Nb6Si (space group Cmcm)
functional: r²SCAN
magnetization M: 0.00 μ_B/atom

AlZr2Se6 (space group P-1)
functional: r2SCAN+rVV10
magnetization M: 0.00 μ_B/atom

HfRu2Te6 (space group Pnnm, no. 58)
functional: r2SCAN+rVV10
magnetization M: 0.00 μ_B/atom

Sn2TaO6 (space group Pnna, no. 52)
functional: r2SCAN+rVV10
magnetization M: 0.00 μ_B/atom

YPd15Sn4 (space group P4/mmm, no. 123)
functional: r²SCAN
magnetization M: 0.00 μ_B/atom

In3AsS6 (space group P1, no. 1)
functional: r2SCAN+rVV10
magnetization M: 0.00 μ_B/atom

SnGeN2 (space group I-42d)
functional: r2SCAN+rVV10
magnetization M: 0.00 μ_B/atom

ScAg3GaBi3 (space group R3m, no. 160)
functional: r2SCAN+rVV10
magnetization M: 0.00 μ_B/atom